Computed values

| compound | space group | case | theory | result |
|---|---|---|---|---|
| SO3 (sulfur trioxide) | P2_1/c, no. 14 | under uniaxial strain of +2% in the [001] direction | r2SCAN+D3(BJ) | largest S–ligand distance in the first coordination shell 1.401 Å; average transverse strain -0.266 % |
| TiZr2S5Se | Cm, no. 8 | biaxially strained by -0.75% in the (001) plane | r2SCAN+D3(BJ) | largest S–ligand distance in the first coordination shell 2.574 Å; strain perpendicular to the (001) plane 0.522 % |
| CsGeTaS5 | P-1, no. 2 | - | r²SCAN | largest S–ligand distance in the first coordination shell 2.601 Å |
| HfZr2S3Te3 | Cm, no. 8 | biaxially strained by -1.2% in the (001) plane | r2SCAN+D3(BJ) | largest S–ligand distance in the first coordination shell 2.589 Å; strain perpendicular to the (001) plane 0.659 % |
| Ge2SSe | Pmn21 | -0.8% biaxial strain in the (010) plane | r2SCAN+rVV10 | largest S–ligand distance in the first coordination shell 2.442 Å |
| ordered In0.5Ga0.5S0.5Se0.5 | Pmn2_1, no. 31 | biaxially strained by -2% in the (001) plane | r²SCAN | largest S–ligand distance in the first coordination shell 2.563 Å; strain perpendicular to the (001) plane 0.658 % |
| Ag2SnS2Te | Cmc2_1, no. 36 | under uniaxial strain of +0.5% in the [100] direction | HSE06 | largest S–ligand distance in the first coordination shell 2.582 Å; average transverse strain -0.153 % |
| InSH | Pm, no. 6 | under uniaxial strain of +1% in the [001] direction | HSE06+D3 | largest S–ligand distance in the first coordination shell 2.521 Å; average transverse strain -0.088 % |
| SO2 | Aea2 | at 6 GPa | HSE06+D3 | largest S–ligand distance in the first coordination shell 1.423 Å; relative volume variation -27.32 % |
| InCuPbS3 | Cmcm | - | r²SCAN | largest S–ligand distance in the first coordination shell 2.867 Å |
| C26H12S8 | P-1, no. 2 | at p = 2 GPa | rVV10 | largest S–ligand distance in the first coordination shell 1.769 Å; relative volume variation -9.680 % |
| C10H4Bi2S2 | P2_1/c, no. 14 | biaxially strained by -1% in the (001) plane | r2SCAN+D3(BJ) | largest S–ligand distance in the first coordination shell 1.740 Å; strain perpendicular to the (001) plane 0.571 % |